First-principles data

Formula	Symmetry	System	Functional	Minimum optical phonon frequency ω_min at the Γ point (imaginary modes negative) [cm⁻¹]
LiIn2SbTe2	I-4m2	+0.75% biaxial strain in the (110) plane	PET-OMAD-S (machine-learned potential)	38.49